Calculated properties

[PBEsol] InGa4Al3Sb8 (R3m), -1.2% biaxial strain in the (10-10) plane: volume = 29 Å³/atom
[rev-vdW-DF2] SiO2 (Fd-3m): mean electron mass = 1.09 m_e; vs lab value: SiO2 (amorphous): electron mass = 0.5 m_e (film, tunnelling effective mass, thermally grown thin oxide, Fowler-Nordheim tunnelling)
[r²SCAN] Ti3C2Sn MAX phase (#194): density of states within about 0.4 eV of the Fermi level = 0.324 states/eV per atom
[PBE+D3] Cs2SeBr6 (Fm-3m), +2.4% uniaxial strain along [111]: volume = 37 Å³/atom